With DFT-r2SCAN, we obtain for Pt on In's site in bixbyite In2O3 in Ia-3 (S6-symmetric In site, charge +2, 1 unpaired electron) an off-center displacement of Pt of 0.00 Å.